Calculated properties

[r2SCAN + a Boltzmann size-effect model] Lu2Ni2Al (Immm), J ∥ [1-11] on (110), single crystal, Fuchs-Sondheimer-type diffuse surfaces with p = 0 (remark: not checked against measurements; its bulk resistivity comes from a calculation that missed its lab check): line resistivity at 295 K (5 nm CD, aspect ratio 1) = 60.2 micro-ohm cm, line resistivity at 295 K (10 nm CD, aspect ratio 1) = 42.8 micro-ohm cm, line resistivity at 295 K (20 nm CD, aspect ratio 1) = 34.1 micro-ohm cm